Calculated properties

Within r²SCAN on r²SCAN+rVV10 geometries, one Xe atom in amorphous SiO2 (at one cell's bottleneck, in a ring of 7 Si and 7 O atoms, centred 2.19 Å from the nearest atom of the undisturbed glass, closest contact Xe to O 2.71 Å) (remark: not checked against measurements; a learned potential made the glass) is found to have a barrier to permeation (highest point of the easiest path through the glass, relative to the free gas) of 3.06 eV and a barrier to diffusion (highest point of the easiest path through the glass, relative to the lowest site) of 2.72 eV.